crystal; case; method; result
aqueous [ZrCl(OH)3(H2O)2]; distorted octahedral, singlet; B3LYP-D4/C-PCM with no outer waters; "bond length from Zr to Cl 2.560 Å; shortest bond length from Zr to hydroxide 1.985 Å; longest bond length from Zr to hydroxide 2.004 Å; bond length from Zr to water 2.350 Å"
[ZrCl(OH)(H2O)6]²⁺(aq); triangular dodecahedral, 2S+1 = 1; B3LYP-D4/C-PCM with no outer waters; "bond length from Zr to Cl 2.511 Å; bond length from Zr to hydroxide 1.970 Å; shortest bond length from Zr to water 2.275 Å; longest bond length from Zr to water 2.378 Å"